DFT results

Compound	System	Functional	Remark	Result
bare rutile TiO2(110)	Cl atom (in Cl3Si; bonded to Si; Cl-Si 2.05 Å; one of 2 alike) of the adsorbed product of the step Si2Cl6 → SiCl3* + SiCl3* (SiCl3 = trichlorosilyl), coverage 0.87 per nm²	r2SCAN ΔSCF on r2SCAN+rVV10 geometries	its lab check passed, but had no case like this; the product may have lower forms	E_B(Cl 2p3/2) (adsorbate-free surface E_vac = 0, calibrated to one experimental line) 204.40 eV
bare C54-phase TiSi₂(001)	Cl atom (bonded to P; one of 3 alike) of intact adsorbed PCl3, coverage 0.64 per nm²	PBEsol ΔSCF on r2SCAN+rVV10 geometries	its lab check passed, but had no case like this; the thin slab distorts; the surface is metastable, as it has a lower form; at best metastable, as a reacted form is lower	Cl 2p3/2 BE (vs. E_F, one-point calibration to experiment) 199.25 eV